First-principles data

| formula | space group | theory | volume per atom [Å³/atom] |
|---|---|---|---|
| MgZrTa | Cmme | r2SCAN | 20.9 |
| B1 O4 V1 | #141 | PBEsol | 7.9 |